First-principles data

P solute at the Σ9 (114)[1$\bar{1}$0] STGB in fcc Rh, 0.82 solute atoms per nm² by GGA-PBEsol (remark: the same calculation in r2SCAN missed its lab check) -> segregation energy from its most stable site in bulk Rh (negative if bound) (most stable site) -0.80 eV